crystal; space group; system; functional; result; observed
CoTiB4; Cmmm, no. 65; -; r²SCAN; net magnetization 0.00 Bohr magnetons per atom; -
Co7Sm5BH9; P4/nmm, no. 129; -; r²SCAN; "ρ 7.23 g/cm^3; decomposition energy ΔEd (compound minus competing phases) 36 meV/atom; DOS at the Fermi level 0.49 per eV per atom"; -
HfGe5; Cmcm, no. 63; spin-restricted; r²SCAN; mean atomic volume 20.5 Å3/atom; -
SiS2-type BeCl2; -; -; optB86b-vdW; E_f -1.61 eV atom⁻¹; formation enthalpy = -494 kJ/mol (SiS2 type)